Computed values

clean hexagonal La₂O₃(0001), band of the antisymmetric La-O stretch of O bonded to three La and Mo (mixed with the La-O stretch of O bonded to La and Mo; 2 modes per cell) at the reacting site after the step MoO2Cl2 → MoO2Cl* + Cl*, slab model with a cell area of 1.2 nm² by GGA-PBEsol (remark: not checked against measurements; the product may have lower forms; less sure, as it couples to atoms that were held; rough, from few k-points) -> infrared intensity (per cell, summed over both in-plane directions) 660 km/mol
initially bare amorphous HfO₂, then with 0.8 HCl per nm² added, recoil ejection of Cl from the surface, outermost Cl coordinated to 1 Hf of the surface, kicked straight out along the normal, lateral cell area 1.19 nm², 0 K by r²SCAN+rVV10 on r²SCAN geometries (remark: not checked against measurements; a learned potential made the glass) -> frozen-atom removal energy (to take neutral Cl far away with every atom frozen) 5.59 eV
α-cristobalite SiO2(101) with 4.9 single silanols per nm², band of the O-H stretch of OH bonded to Hf and Si (one mode per cell) at the reacting site after the step O-HfBr3* + H2O → O-HfBr2(OH)* + HBr (earlier: HfBr4 binds at O-H and loses Br as HBr), 1.6 nm² cell by GGA-PBEsol (remark: not checked against measurements; the product may have lower forms) -> infrared intensity (per cell, field normal to the surface) 24 km/mol
the reaction Si2Cl6* → 2 SiCl3* on Si/Ti-terminated C54-TiSi2(131) (axes a < b < c) by harmonic transition-state theory on optB88-vdW//rev-vdW-DF2 (remark: the same calculation in rev-vdW-DF2 missed its lab check on barriers; the path may rise further; only an estimate, as no saddle converged) -> log10 of the forward rate constant in s⁻¹ (200 °C) 8.2, log10 of the forward rate constant in s⁻¹ (300 °C) 9.0, log10 of the forward rate constant in s⁻¹ (400 °C) 9.6, log10 of the backward rate constant in s⁻¹ (300 °C, per site at unit coverages) -16.4, log10 of the reaction probability per collision from the gas (300 °C) 0.0
4H-SiC, C vacancy defect neighboring a Ge-on-Si substitution (Vac_C–Ge_Si), hk configuration, Si(h) and C(k) sites, total magnetic moment 0 μ_B for q = +2 and 1 μ_B for q = +1 by HISS + one-dimensional multiphonon theory with HSE06 coupling (remark: the carrier changes its orbital on the way; such values missed their lab check badly, and real capture can be far faster) -> direct multiphonon capture cross-section at 300 K (hole capture at charge +1) 3.3e-23 cm²
gas-phase reaction SiHCl₃ + CH₃SH → SiHCl₂SCH₃ + HCl by transition-state theory with Eckart tunneling on ωB97M-V//ωB97X-D3(BJ) (remark: this method missed its lab check on rates) -> log10 of the reaction probability per collision (100 °C, high-pressure limit) -21.3, log10 of the reaction probability per collision (200 °C, high-pressure limit) -17.9, log10 of the reaction probability per collision (300 °C, high-pressure limit) -15.6, log10 of the reaction probability per collision (400 °C, high-pressure limit) -14.0
non-crystalline Ga-Zn oxide of metal composition Ga:Zn = 1:1, O atom (bonded to 3 Ga at 1.86 to 2.03 Å), quenched structure 8, no defects by LAK on r²SCAN geometries (remark: such values missed their lab check; a learned potential made the glass; the sign means little, as η is near 1) -> quadrupole coupling C_Q of ¹⁷O 4.72 MHz
α-Al₂O₃, Zr-on-Al substitution neighboring an Y-on-Al substitution (Zr_Al–Y_Al), charge +1, atom: O with 2 Al at 1.87 to 1.88 Å, 1 Zr at 2.12 Å and 1 Y at 2.35 Å, 2.1 Å from the defect by r²SCAN ΔSCF (remark: such values missed their lab check) -> core-level O 1s binding-energy shift (relative to the perfect crystal) 0.07 eV, initial-state part of the O 1s shift (relative to the perfect crystal) 0.44 eV, final-state (screening) part of the O 1s shift (relative to the perfect crystal) -0.37 eV
a single Ag adatom at an A step (with a square microfacet) of Rh(111) by transition-state theory on r²SCAN+rVV10 with PBEsol's prefactor (remark: this method missed its lab check on barriers; the slab's magnetism may be an artefact) -> rate per path of descending the step by a hop (25 °C) 230000 s⁻¹, rate per path of descending the step by a hop (100 °C) 5.3e+06 s⁻¹, rate per path of descending the step by a hop (250 °C) 1.9e+08 s⁻¹, rate per path of descending the step by a hop (400 °C) 1.4e+09 s⁻¹
cubic MgO (space group #225), Nb-on-Mg substitution (Nb_Mg), charge +3, atom: Mg with 6 O at 2.02 to 2.19 Å, 3.1 Å from the defect by r²SCAN ΔSCF (remark: such values missed their lab check, which had only other elements; the frozen core may make Mg's shifts 10 to 20% too large) -> core-level Mg 2p binding-energy shift (relative to the perfect crystal) 1.30 eV, initial-state part of the Mg 2p shift (relative to the perfect crystal) 1.32 eV, final-state (screening) part of the Mg 2p shift (relative to the perfect crystal) -0.02 eV
C (space group Fd-3m), Be on C's site next to Be on C's site, charge +1, spin 1/2, about Cs symmetry, nucleus: C with 3 C at 1.51 to 1.52 Å and 1 Be at 1.80 Å, with the most spin by r²SCAN on HSE06 geometries (remark: in a test radical the isotropic part was over 25% off the all-electron value) -> isotropic ¹³C hyperfine coupling a 90.2 MHz, axial ¹³C hyperfine coupling b (A∥ = a + 2b) 33.2 MHz
gas-phase reaction NbF₂I₃ + HI → NbFI₄ + HF by CCSD(T)//ωB97X-D3(BJ) (remark: the same calculation in ωB97M-V missed its lab check on transition metals' reaction enthalpies) -> reaction enthalpy at 298 K 28.4 kJ/mol